Formula  System  Theory  Remark  Result
hydroxylated m-HfO2(-111) with terminal and bridging OH coverages of 2.3 and 2.3 nm⁻²  surface Hf atom (bonded to 6 O, and to C of the adsorbate; 1.9 Å below the adsorbate-free surface's top heavy atom) beside intact adsorbed GaEt3, surface concentration Γ = 0.76 nm⁻²  HSE06 ΔSCF on r2SCAN+rVV10 geometries  its lab check passed, but had no case like this; less sure for a transition metal in a compound  Hf 4f7/2 BE shift from the substrate signal 0.17 eV
dried amorphous SiO2, with strained, exposed Si and 1.4 free OH per nm²  Hf atom (bonded to 4 I, and to O of the surface) of intact adsorbed HfI4, coverage 0.69 per nm²  PBEsol ΔSCF on r2SCAN+rVV10 geometries  not checked against measurements; one small patch, and a learned potential made the glass; the surface is metastable, as it has a lower form; at best metastable, as a reacted form is lower; less sure for a transition metal in a compound  ΔEB(Hf 4f7/2) relative to Hf bound to 4 I in HfI4(g) -0.55 eV